Calculated properties

compound & space group & theory & density of states within about 0.4 eV of the Fermi level [states/eV per atom] \\
\hline
monoclinic Hf2ZrNbS8 & Pm & TASK & 0.282 \\